Calculated properties

| Compound | Method | Remark | (+/0) level relative to the valence band maximum [eV] | Donor ionization energy (+/0) [eV] | Vacuum-aligned ε(+1/0) [eV] | Acceptor ionization energy (0/-) [eV] | (0/-) level's depth below the conduction band minimum [eV] | Vacuum-aligned ε(0/-1) [eV] |
|---|---|---|---|---|---|---|---|---|
| Y_Pd in free-standing monolayer penta-PdSe2 | r2SCAN+rVV10 + SOC | such values missed their lab check | 0.48 | 1.12 | -5.12 | 1.02 | 0.59 | -4.59 |